Calculated properties

Co2NiAl5 (I4mm), -1.2% uniaxial strain along [100] / r2SCAN / calculated VBM–CBM gap 0.00 eV
ordered CsCuCdSe₁.₅S₀.₅ (Cm, monoclinic), ε_[100] = +0.75%, uniaxial / vdW-DF-C09 / calculated VBM–CBM gap 1.68 eV
SrPd2SnP (I4mm) / HSE06 / calculated VBM–CBM gap 0.00 eV
CoV (Pm3̄m, cubic), ε = +1% along [110], all other strain components zero / LDA / calculated VBM–CBM gap 0.00 eV
ordered Mg₀.₅Zn₀.₅S₀.₂₅Se₀.₇₅ (R3m, rhombohedral), at the lattice parameters of Cd₂Zn₂SSe₃ / optB88-vdW / calculated VBM–CBM gap 1.59 eV
Y₂Mn₃CoSi₄ (P4̄m2, tetragonal) / PBEsol / calculated VBM–CBM gap 0.00 eV
Kr (P6₃/mmc, hexagonal) / GW (G₀W₀@r2SCAN) / calculated VBM–CBM gap 11.68 eV; vs lab value: Kr (solid, Fm-3m): band gap 11.6 eV (single crystal)
Fe₄Ir₂GaSn (P4̄m2, tetragonal), at the lattice parameters of Fe₄Ir₂GaGe / HSE06 / calculated VBM–CBM gap 0.00 eV